Computed values

Q: What does HSE06 give for a nitrogen dopant on an oxygen site neighboring a hydrogen interstitial defect (N$_{O}$–H$_{i}$) in MgO (most stable geometry for each charge state) (remark: the supercell may bias an open shell's anisotropy; not checked against measurements)?
A: The minimum dE_f/dε over defect orientations for biaxial tensile strain in the (001) plane, q = +1, E$_{F}$ at the VBM is -101 meV/%, the max. slope of formation energy vs. (001) biaxial tensile strain across orientational variants of the defect, q = +1, E$_{F}$ = VBM is -88 meV/%, the strain derivative of the defect formation energy for uniaxial stress along [110] (tensile strain positive), charge state +1, E$_{F}$ at the VBM, minimum over defect orientations is -66 meV/% and the maximum strain derivative of the defect formation energy over orientations, uniaxial tension along [110], charge state +1, Fermi level at the VBM is -20 meV/%.

Task: estimate the HSEsol result for a fluorine interstitial defect (F$_{i}$) in c-In$_{2}$O$_{3}$ (most stable geometry for each charge state) (remark: the supercell may bias an open shell's anisotropy; not checked against measurements).
Answer: lowest (most negative or least positive) strain derivative of the formation energy among defect orientations, (001) biaxial tension, q = 0 -118 meV/%, (dE_f/dε_∥)_max over orientations, (001) biaxial strain, tension positive, q = 0 -53 meV/%, strain sensitivity of the defect formation energy under [110] uniaxial tensile stress, signed minimum over orientations (q = 0) -80 meV/% and maximum ∂E$_{form}$/∂ε over orientations, uniaxial tension along [110] with lateral relaxation, charge state 0 0 meV/%

Task: estimate the HSE06 result for a boron dopant on a germanium site (B$_{Ge}$) in quartz-type GeO$_{2}$ (most stable geometry for each charge state) (remark: the supercell may bias an open shell's anisotropy; not checked against measurements).
Answer: strain derivative of the formation energy in charge state 0 under tensile biaxial strain in the (001) plane 27 meV/%, strain sensitivity of the defect formation energy under [100] uniaxial tensile stress, signed minimum over orientations (q = 0) -2 meV/% and maximum ∂E$_{form}$/∂ε over orientations, uniaxial tension along [100] with lateral relaxation, charge state 0 31 meV/%

Q: What does HSE06 give for an osmium dopant on a gallium site (Os$_{Ga}$) in β-Ga$_{2}$O$_{3}$ (C2/m, monoclinic) (most stable geometry for each charge state) (remark: the supercell may bias an open shell's anisotropy; not checked against measurements)?
A: The change in formation energy per unit tensile biaxial strain in the (001) plane for charge state +1 with the Fermi level at the valence band maximum is -64 meV/% and the linear coefficient of E$_{f}$(ε) for uniaxial stress in the [100] direction, ε > 0 in tension, charge state +1, ε$_{F}$ at the VBM is 6 meV/%.

Task: estimate the HSEsol result for a silver dopant on a gallium site (Ag$_{Ga}$) in ZnGaInO$_{4}$ (P2/m, monoclinic) (chemically ordered cations, lowest-energy relaxed structure in each charge state) (remark: the supercell may bias an open shell's anisotropy; not checked against measurements).
Answer: change in formation energy per unit tensile biaxial strain in the (001) plane for charge state -1 with the Fermi level at the valence band maximum -196 meV/% and linear coefficient of E$_{f}$(ε) for uniaxial stress in the [100] direction, ε > 0 in tension, charge state -1, ε$_{F}$ at the VBM -35 meV/%

Q: What does DD-r2SCAN give for a magnesium dopant on a silicon site (Mg$_{Si}$) in alpha-quartz SiO$_{2}$ (most stable geometry for each charge state) (remark: the supercell may bias an open shell's anisotropy; not checked against measurements)?
A: The change in formation energy per unit tensile biaxial strain in the (001) plane for charge state -1 with the Fermi level at the valence band maximum is -92 meV/%, the strain derivative of the defect formation energy for uniaxial stress along [100] (tensile strain positive), charge state -1, E$_{F}$ at the VBM, minimum over defect orientations is -59 meV/% and the maximum strain derivative of the defect formation energy over orientations, uniaxial tension along [100], charge state -1, Fermi level at the VBM is -1 meV/%.

Q: What does DD-r2SCAN give for a fluorine dopant on an oxygen site neighboring a tungsten dopant on a hafnium site (F$_{O}$–W$_{Hf}$) in ZrHfO$_{4}$ (Pc, monoclinic) (ordered alloy, ground-state structure in each charge state) (remark: the supercell may bias an open shell's anisotropy; not checked against measurements)?
A: The change in formation energy per unit tensile biaxial strain in the (001) plane for charge state +1 with the Fermi level at the valence band maximum is 36 meV/% and the linear coefficient of E$_{f}$(ε) for uniaxial stress in the [100] direction, ε > 0 in tension, charge state +1, ε$_{F}$ at the VBM is -1 meV/%.

Q: What does DD-r2SCAN give for Bi on the Al site in α-Al<sub>2</sub>O<sub>3</sub> (#167) (most favourable atomic arrangement for each defect charge) (remark: the supercell may bias an open shell's anisotropy; not checked against measurements)?
A: The change in formation energy per unit tensile biaxial strain in the (001) plane for charge state +1 with the Fermi level at the valence band maximum is -387 meV/% and the linear coefficient of E$_{f}$(ε) for uniaxial stress in the [100] direction, ε > 0 in tension, charge state +1, ε$_{F}$ at the VBM is -136 meV/%.

Task: estimate the DD-r2SCAN result for Mn on Y's site in bixbyite Y2O3 (in its lowest form at each charge) (remark: the supercell may bias an open shell's anisotropy; not checked against measurements).
Answer: change in formation energy per unit tensile biaxial strain in the (001) plane for charge state +1 with the Fermi level at the valence band maximum 179 meV/%, strain derivative of the defect formation energy for uniaxial stress along [110] (tensile strain positive), charge state +1, E$_{F}$ at the VBM, minimum over defect orientations 57 meV/% and maximum strain derivative of the defect formation energy over orientations, uniaxial tension along [110], charge state +1, Fermi level at the VBM 87 meV/%

Task: estimate the HSE06 result for an aluminum dopant on a silicon site neighboring a vacant nitrogen site (Al$_{Si}$–Va$_{N}$) in β-Si$_{3}$N$_{4}$ (P6$_{3}$/m, hexagonal) (most stable geometry for each charge state) (remark: the supercell may bias an open shell's anisotropy; not checked against measurements).
Answer: change in formation energy per unit tensile biaxial strain in the (001) plane for charge state -1 with the Fermi level at the valence band maximum -31 meV/%, strain derivative of the defect formation energy for uniaxial stress along [100] (tensile strain positive), charge state -1, E$_{F}$ at the VBM, minimum over defect orientations -110 meV/% and maximum strain derivative of the defect formation energy over orientations, uniaxial tension along [100], charge state -1, Fermi level at the VBM 45 meV/%

Task: estimate the DD-r2SCAN result for a vacant calcium site neighboring a vacant fluorine site (Va$_{Ca}$–Va$_{F}$) in CaF$_{2}$ (Fm-3m, cubic) (most stable geometry for each charge state) (remark: the supercell may bias an open shell's anisotropy; not checked against measurements).
Answer: change in formation energy per unit tensile biaxial strain in the (001) plane for charge state -2 with the Fermi level at the valence band maximum -152 meV/%, strain derivative of the defect formation energy for uniaxial stress along [110] (tensile strain positive), charge state -2, E$_{F}$ at the VBM, minimum over defect orientations -45 meV/% and maximum strain derivative of the defect formation energy over orientations, uniaxial tension along [110], charge state -2, Fermi level at the VBM -40 meV/%

Task: estimate the r²SCAN result for a molybdenum interstitial defect (Mo$_{i}$) in m-HfO$_{2}$ (most stable geometry for each charge state) (remark: the supercell may bias an open shell's anisotropy; not checked against measurements).
Answer: change in formation energy per unit tensile biaxial strain in the (001) plane for charge state +1 with the Fermi level at the valence band maximum -86 meV/% and linear coefficient of E$_{f}$(ε) for uniaxial stress in the [100] direction, ε > 0 in tension, charge state +1, ε$_{F}$ at the VBM -87 meV/%

Task: estimate the HSEsol result for a fluorine dopant on an oxygen site neighboring a nitrogen dopant on an oxygen site (F$_{O}$–N$_{O}$) in monoclinic ZrO$_{2}$ (P2$_{1}$/c, monoclinic) (most stable geometry for each charge state) (remark: the supercell may bias an open shell's anisotropy; unreliable, as a carrier is only weakly bound; not checked against measurements).
Answer: change in formation energy per unit tensile biaxial strain in the (001) plane for charge state -1 with the Fermi level at the valence band maximum -76 meV/% and linear coefficient of E$_{f}$(ε) for uniaxial stress in the [100] direction, ε > 0 in tension, charge state -1, ε$_{F}$ at the VBM -89 meV/%

Task: estimate the DD-r2SCAN result for a chromium dopant on a silicon site (Cr$_{Si}$) in Si$_{2}$N$_{2}$O (Cmc2$_{1}$, orthorhombic) (most stable geometry for each charge state) (remark: the supercell may bias an open shell's anisotropy; not checked against measurements).
Answer: strain derivative of the formation energy in charge state 0 under tensile biaxial strain in the (001) plane -103 meV/% and dE_f/dε (uniaxial stress ∥ [100], tensile ε > 0, q = 0) -61 meV/%

Task: estimate the r²SCAN result for a nickel dopant on a titanium site (Ni$_{Ti}$) in anatase TiO$_{2}$ (I4$_{1}$/amd, tetragonal) (most stable geometry for each charge state) (remark: the supercell may bias an open shell's anisotropy; not checked against measurements).
Answer: change in formation energy per unit tensile biaxial strain in the (001) plane for charge state -2 with the Fermi level at the valence band maximum -162 meV/% and linear coefficient of E$_{f}$(ε) for uniaxial stress in the [100] direction, ε > 0 in tension, charge state -2, ε$_{F}$ at the VBM -65 meV/%

Task: estimate the r²SCAN result for a titanium dopant on a lanthanum site (Ti$_{La}$) in hexagonal La$_{2}$O$_{3}$ (P-3m1, trigonal) (most stable geometry for each charge state) (remark: the supercell may bias an open shell's anisotropy; not checked against measurements).
Answer: change in formation energy per unit tensile biaxial strain in the (001) plane for charge state +2 with the Fermi level at the valence band maximum 192 meV/%, strain derivative of the defect formation energy for uniaxial stress along [100] (tensile strain positive), charge state +2, E$_{F}$ at the VBM, minimum over defect orientations 12 meV/% and maximum strain derivative of the defect formation energy over orientations, uniaxial tension along [100], charge state +2, Fermi level at the VBM 49 meV/%

Task: estimate the HSEsol result for La on Hf's site in HfSiO4 (I41/amd) (in its lowest form at each charge) (remark: the supercell may bias an open shell's anisotropy; not checked against measurements).
Answer: strain derivative of the formation energy in charge state 0 under tensile biaxial strain in the (001) plane -325 meV/%, strain sensitivity of the defect formation energy under [100] uniaxial tensile stress, signed minimum over orientations (q = 0) -169 meV/% and maximum ∂E$_{form}$/∂ε over orientations, uniaxial tension along [100] with lateral relaxation, charge state 0 -138 meV/%

Task: estimate the DD-r2SCAN result for a lanthanum dopant on a zirconium site (La$_{Zr}$) in zircon-type ZrSiO$_{4}$ (most stable geometry for each charge state) (remark: the supercell may bias an open shell's anisotropy; not checked against measurements).
Answer: strain derivative of the formation energy in charge state 0 under tensile biaxial strain in the (001) plane -311 meV/%, strain sensitivity of the defect formation energy under [100] uniaxial tensile stress, signed minimum over orientations (q = 0) -156 meV/% and maximum ∂E$_{form}$/∂ε over orientations, uniaxial tension along [100] with lateral relaxation, charge state 0 -139 meV/%